When the (001) surface of orthorhombic NiGe (space group Pnma) (11.5 Å film) is calculated with LDA, the N(E) within ~0.2 eV of E$_{F}$ is 0.458 states/eV per atom.
We ran optB88-vdW on a (010) slab of NbZrHfN$_{3}$ (space group Imm2, No. 44) (film thickness 8.9 Å) (remark: doubtful) and found that its N(E) within ~0.2 eV of E$_{F}$ is 0.413 states/eV per atom.
When a film, in (110) orientation, of TaB (approximately 11 Å thick) is calculated with PBE, the N(E) within ~0.2 eV of E$_{F}$ is 0.538 states/eV per atom.
When a (0001) slab of rhombohedral Sb (space group R-3m, No. 166) (film thickness 18.4 Å) is calculated with PBEsol, the N(E) within ~0.2 eV of E$_{F}$ is 0.120 states/eV per atom.
We ran PBEsol on a (100) slab of Ag$_{2}$Sc (space group I4/mmm, No. 139) (film thickness 8.9 Å) and found that its N(E) within ~0.2 eV of E$_{F}$ is 0.730 states/eV per atom.
When a (001) slab of Hf$_{3}$CN$_{2}$ (space group I4/mmm, No. 139) (film thickness 20.7 Å) is calculated with PBE, the N(E) within ~0.2 eV of E$_{F}$ is 0.231 states/eV per atom.
When Ti2CN (space group P-3m1) is calculated with revPBE, the N(E) within ~0.2 eV of E$_{F}$ is 0.422 states/eV per atom and the mean Fermi speed is 3.756 10⁵ m/s.
When rock-salt VC (space group Fm-3m) is calculated with PBE, the N(E) within ~0.2 eV of E$_{F}$ is 0.571 states/eV per atom and the mean Fermi speed is 4.613 10⁵ m/s.